Calculated properties

In2GaAl3Se3S3 [P31m, no. 157] was studied in r2SCAN+D3(BJ), where its ΔH_f equals -0.82 eV atom⁻¹.
Within SevenNet-0 (machine-learned potential), the zinc magnesium sulfide Zn5MgS6 [C2/m, no. 12] is found to have an incompressibility of 80 GPa.